Calculated properties

According to PET-MAD (a learned potential), O_ads on Ru/Os(0001) capped with one monolayer of Mo has an O adsorption energy at 1/4 ML coverage of -5.44 eV, an E_ads(O) from 1/4 to 1/2 ML of -4.97 eV, an O adsorption energy (θ = 1/2 → 1 ML) of -4.64 eV and a frequency of the oxygen vibration normal to the surface at 1/4 ML coverage of 525 1/cm.

According to r2SCAN (VASP), oxygen on a monolayer of Re on W(110) at +1% strain has an O adsorption energy at 1/4 ML coverage of -3.59 eV, a Φ(1/4 ML) − Φ(clean) of 0.29 eV and a frequency of the oxygen vibration normal to the surface at 1/4 ML coverage of 505 1/cm.

According to PET-MAD (a learned potential), a -3%-strained aluminum (111) surface with adsorbed O atoms has an O adsorption energy at 1/4 ML coverage of -5.38 eV, an E_ads(O) from 1/4 to 1/2 ML of -5.48 eV, an O adsorption energy (θ = 1/2 → 1 ML) of -5.75 eV and a frequency of the oxygen vibration normal to the surface at 1/4 ML coverage of 427 1/cm.

According to BEEF-vdW (Quantum ESPRESSO), atomic oxygen on the Pt monolayer supported on Ag(111) at a strain of -3% has an O adsorption energy at 1/4 ML coverage of -1.11 eV, an E_ads(O) from 1/4 to 1/2 ML of -0.369 eV, an O adsorption energy (θ = 1/2 → 1 ML) of 0.879 eV, a Φ(1/4 ML) − Φ(clean) of -0.12 eV and a frequency of the oxygen vibration normal to the surface at 1/4 ML coverage of 421 1/cm.

According to PET-MAD (a learned potential), a +4.85%-strained nickel (111) surface with adsorbed O atoms has an O adsorption energy at 1/4 ML coverage of -3.79 eV, an E_ads(O) from 1/4 to 1/2 ML of -3.07 eV, an O adsorption energy (θ = 1/2 → 1 ML) of -1.56 eV and a frequency of the oxygen vibration normal to the surface at 1/4 ML coverage of 485 1/cm.

At the PET-MAD (a learned potential) level, atomic oxygen on the Zn monolayer supported on Re(0001) at a strain of +6.5% shows an O adsorption energy at 1/4 ML coverage of -3.50 eV, an E_ads(O) from 1/4 to 1/2 ML of -3.86 eV, an O adsorption energy (θ = 1/2 → 1 ML) of -2.15 eV and a frequency of the oxygen vibration normal to the surface at 1/4 ML coverage of 317 1/cm.

According to r2SCAN (VASP), oxygen on Mo(110) has an O adsorption energy at 1/4 ML coverage of -4.31 eV, a Φ(1/4 ML) − Φ(clean) of 0.09 eV and a frequency of the oxygen vibration normal to the surface at 1/4 ML coverage of 491 1/cm.

At the r2SCAN (VASP, four layers) level, oxygen on a monolayer of Al on Ag on Al(111) shows an O adsorption energy at 1/4 ML coverage of -4.62 eV, an E_ads(O) from 1/4 to 1/2 ML of -4.98 eV, an O adsorption energy (θ = 1/2 → 1 ML) of -5.59 eV and a Φ(1/4 ML) − Φ(clean) of -0.04 eV.

According to r2SCAN (VASP), atomic oxygen on the Re monolayer supported on Pt(111) at a strain of +2% has an O adsorption energy at 1/4 ML coverage of -3.87 eV and an E_ads(O) from 1/4 to 1/2 ML of -3.56 eV.

At the PET-MAD (a learned potential) level, O on Ni/Cu/Ni(111) (ε = +10%) shows an O adsorption energy at 1/4 ML coverage of -4.21 eV, an E_ads(O) from 1/4 to 1/2 ML of -3.49 eV, an O adsorption energy (θ = 1/2 → 1 ML) of -2.01 eV and a frequency of the oxygen vibration normal to the surface at 1/4 ML coverage of 425 1/cm.

At the r2SCAN (our DFT code) level, atomic oxygen on the Hf monolayer supported on Zr(0001) at a strain of +2.2% shows an O adsorption energy at 1/4 ML coverage of -6.58 eV and a Φ(1/4 ML) − Φ(clean) of -0.20 eV.

According to BEEF-vdW (Quantum ESPRESSO), a -4%-strained silver (111) surface with adsorbed O atoms has an O adsorption energy at 1/4 ML coverage of -0.0454 eV and a Φ(1/4 ML) − Φ(clean) of 1.4 eV.

At the PET-MAD (a learned potential) level, oxygen on a monolayer of Rh on Tc on V(110) shows an O adsorption energy at 1/4 ML coverage of -3.64 eV, an E_ads(O) from 1/4 to 1/2 ML of -1.97 eV, an O adsorption energy (θ = 1/2 → 1 ML) of -1.23 eV and a frequency of the oxygen vibration normal to the surface at 1/4 ML coverage of 440 1/cm.

At the PET-MAD (a learned potential) level, O_ads on Ir/Au(111) capped with one monolayer of Pt shows an O adsorption energy at 1/4 ML coverage of -2.52 eV, an E_ads(O) from 1/4 to 1/2 ML of -2.03 eV, an O adsorption energy (θ = 1/2 → 1 ML) of -1.42 eV and a frequency of the oxygen vibration normal to the surface at 1/4 ML coverage of 387 1/cm.

At the PET-MAD (a learned potential, free layers: 4, layers: 8) level, a -2%-strained rhenium (0001) surface with adsorbed O atoms shows an O adsorption energy at 1/4 ML coverage of -4.66 eV, an E_ads(O) from 1/4 to 1/2 ML of -4.57 eV, an O adsorption energy (θ = 1/2 → 1 ML) of -3.76 eV and a frequency of the oxygen vibration normal to the surface at 1/4 ML coverage of 541 1/cm.

According to PET-MAD (a learned potential), O on Al/W/Al(111) (ε = +7%) has an O adsorption energy at 1/4 ML coverage of -5.32 eV, an E_ads(O) from 1/4 to 1/2 ML of -5.44 eV, an O adsorption energy (θ = 1/2 → 1 ML) of -6.23 eV and a frequency of the oxygen vibration normal to the surface at 1/4 ML coverage of 294 1/cm.

At the BEEF-vdW (Quantum ESPRESSO) level, oxygen on Ni_ML/Ru(0001) shows an O adsorption energy at 1/4 ML coverage of -2.47 eV, an E_ads(O) from 1/4 to 1/2 ML of -1.60 eV, an O adsorption energy (θ = 1/2 → 1 ML) of -0.501 eV, a Φ(1/4 ML) − Φ(clean) of 0.75 eV and a frequency of the oxygen vibration normal to the surface at 1/4 ML coverage of 393 1/cm.

According to PET-MAD (a learned potential), O on Pb/Tl/Pb(111) (ε = +3%) has an O adsorption energy at 1/4 ML coverage of -2.54 eV, an E_ads(O) from 1/4 to 1/2 ML of -2.67 eV, an O adsorption energy (θ = 1/2 → 1 ML) of -3.01 eV and a frequency of the oxygen vibration normal to the surface at 1/4 ML coverage of 168 1/cm.

According to PET-MAD (a learned potential), O/Rh_2ML/Ru(0001) (+1% strain) has an O adsorption energy at 1/4 ML coverage of -3.09 eV, an E_ads(O) from 1/4 to 1/2 ML of -2.57 eV, an O adsorption energy (θ = 1/2 → 1 ML) of -1.60 eV and a frequency of the oxygen vibration normal to the surface at 1/4 ML coverage of 489 1/cm.

According to r2SCAN (VASP), O on Re/Ru/Re(0001) (ε = -1.3%) has an O adsorption energy at 1/4 ML coverage of -3.72 eV, an E_ads(O) from 1/4 to 1/2 ML of -3.54 eV, a Φ(1/4 ML) − Φ(clean) of 0.10 eV and a frequency of the oxygen vibration normal to the surface at 1/4 ML coverage of 572 1/cm.

According to r2SCAN (VASP, free layers: 2, k points: 12, layers: 4), oxygen on a monolayer of Zr on Ti on Zr(0001) has an O adsorption energy at 1/4 ML coverage of -6.21 eV, an E_ads(O) from 1/4 to 1/2 ML of -6.07 eV, an O adsorption energy (θ = 1/2 → 1 ML) of -5.30 eV, a Φ(1/4 ML) − Φ(clean) of -0.26 eV and a frequency of the oxygen vibration normal to the surface at 1/4 ML coverage of 437 1/cm.

According to r2SCAN (VASP, free layers: 2, layers: 4, spin orbit: False), O on Mo/W/Mo(110) (ε = +6%) has an O adsorption energy at 1/4 ML coverage of -4.50 eV, an E_ads(O) from 1/4 to 1/2 ML of -4.24 eV, an O adsorption energy (θ = 1/2 → 1 ML) of -3.72 eV and a frequency of the oxygen vibration normal to the surface at 1/4 ML coverage of 450 1/cm.

According to PET-MAD (a learned potential), a -4.5%-strained ruthenium (0001) surface with adsorbed O atoms has an O adsorption energy at 1/4 ML coverage of -3.30 eV, an E_ads(O) from 1/4 to 1/2 ML of -3.16 eV, an O adsorption energy (θ = 1/2 → 1 ML) of -1.98 eV and a frequency of the oxygen vibration normal to the surface at 1/4 ML coverage of 547 1/cm.

According to BEEF-vdW (VASP), the O/Ti(0001) adsorption system has an O adsorption energy at 1/4 ML coverage of -5.74 eV, a Φ(1/4 ML) − Φ(clean) of -0.04 eV and a frequency of the oxygen vibration normal to the surface at 1/4 ML coverage of 452 1/cm.

At the the mean of r2SCAN and BEEF-vdW level, oxygen on a monolayer of Mo on Pt(111) at +3% strain shows an O adsorption energy at 1/4 ML coverage of -4.50 eV, an E_ads(O) from 1/4 to 1/2 ML of -4.39 eV, an O adsorption energy (θ = 1/2 → 1 ML) of -3.91 eV, a Φ(1/4 ML) − Φ(clean) of -0.20 eV, a frequency of the oxygen vibration normal to the surface at 1/4 ML coverage of 488 1/cm and a swap energy of the two topmost layers of the oxygen-covered surface of 0.82 eV/atom.

At the the mean of r2SCAN and BEEF-vdW level, atomic oxygen on the V monolayer supported on Mo(110) shows an O adsorption energy at 1/4 ML coverage of -5.34 eV, an E_ads(O) from 1/4 to 1/2 ML of -4.84 eV, an O adsorption energy (θ = 1/2 → 1 ML) of -3.97 eV, a Φ(1/4 ML) − Φ(clean) of -0.01 eV, a frequency of the oxygen vibration normal to the surface at 1/4 ML coverage of 474 1/cm and a swap energy of the two topmost layers of the oxygen-covered surface of 0.39 eV/atom.

At the r2SCAN (our DFT code, free layers: 2, k points: 12, layers: 4) level, O/Be_2ML/Ni(111) (-3% strain) shows an O adsorption energy at 1/4 ML coverage of -4.45 eV and an E_ads(O) from 1/4 to 1/2 ML of -4.87 eV.

At the the mean of r2SCAN and BEEF-vdW level, a -3%-strained iron (110) surface with adsorbed O atoms shows an O adsorption energy at 1/4 ML coverage of -3.34 eV, an E_ads(O) from 1/4 to 1/2 ML of -1.96 eV, an O adsorption energy (θ = 1/2 → 1 ML) of -1.12 eV, a Φ(1/4 ML) − Φ(clean) of 0.27 eV, a frequency of the oxygen vibration normal to the surface at 1/4 ML coverage of 474 1/cm and a swap energy of the two topmost layers of the oxygen-covered surface of 0.00 eV/atom.

At the PET-MAD (a learned potential) level, oxygen on a monolayer of Mg on Pb on Mg(0001) at -0.5% strain shows an O adsorption energy at 1/4 ML coverage of -5.28 eV, an E_ads(O) from 1/4 to 1/2 ML of -5.77 eV, an O adsorption energy (θ = 1/2 → 1 ML) of -5.96 eV and a frequency of the oxygen vibration normal to the surface at 1/4 ML coverage of 202 1/cm.

At the BEEF-vdW (Quantum ESPRESSO) level, oxygen on Ag_ML/Au(111) shows an O adsorption energy at 1/4 ML coverage of -0.261 eV, a Φ(1/4 ML) − Φ(clean) of 1.3 eV and a frequency of the oxygen vibration normal to the surface at 1/4 ML coverage of 350 1/cm.

At the the mean of r2SCAN and BEEF-vdW level, a +4%-strained iridium (111) surface with adsorbed O atoms shows an O adsorption energy at 1/4 ML coverage of -1.99 eV, a Φ(1/4 ML) − Φ(clean) of 0.01 eV, a frequency of the oxygen vibration normal to the surface at 1/4 ML coverage of 416 1/cm and a swap energy of the two topmost layers of the oxygen-covered surface of 0.00 eV/atom.

At the PET-MAD (a learned potential) level, atomic oxygen on the Li monolayer supported on Ag(111) at a strain of -4% shows an O adsorption energy at 1/4 ML coverage of -6.10 eV, an E_ads(O) from 1/4 to 1/2 ML of -4.15 eV, an O adsorption energy (θ = 1/2 → 1 ML) of -1.36 eV and a frequency of the oxygen vibration normal to the surface at 1/4 ML coverage of 513 1/cm.